Simulation summary

Li2TlCl3 (Immm), (010) surface, 12.8 Å film; hybrid DFT (HSE06); avg. NN distance r_NN: 2.535 Å; distance between the top and bottom atomic planes of the slab: 10.64 Å; minimum atomic pair distance r_min: 2.347 Å
strontium vanadium oxide SrV3O8 (C2/m), (110) facet, 9.3 Å thick film; DFT (r2SCAN); avg. NN distance r_NN: 1.750 Å; distance between the top and bottom atomic planes of the slab: 7.377 Å; minimum atomic pair distance r_min: 1.597 Å